Within r²SCAN+rVV10, ZnGaCl4 (P-1) is found to have a hole density of states mass of 12 m_e, an effective density of valence states at 300 K of 1.1e+21 per cm³ and a distance to the next valence band of 1.31 eV.